Calculated properties

## Ba5RhBi2 (Pbam)
HSE06 results
computed band gap: 0.0 eV

## SmErS2Br2 (Pmm2)
HSE06 results
remark: 4f levels left out
computed band gap: 3.7 eV

## LaAmO4 (R-3m)
HSE06 results
computed band gap: 0.0 eV

## CaCoF4 (Cmmm)
HSE06 results
computed band gap: 5.2 eV

## CaSiP2 (P41212)
HSE06 results
computed band gap: 1.7 eV

## CsMnMoCl6 (P312)
HSE06 results
computed band gap: 3.6 eV

## GdFe2B2 (I4/mmm)
r2SCAN results
computed band gap: 0.0 eV

## CsAcZnO3 (P21/m)
HSE06 results
computed band gap: 3.6 eV

## LaTcO4Cl (C2/m)
HSE06 results
computed band gap: 1.8 eV

## CsTlNiF6 (Imma)
HSE06 results
computed band gap: 3.1 eV

## LiMgBrCl2 (P21/m)
HSE06 results
computed band gap: 6.3 eV

## Wadsley–Roth Nb9VO25
HSE06 results
computed band gap: 3.5 eV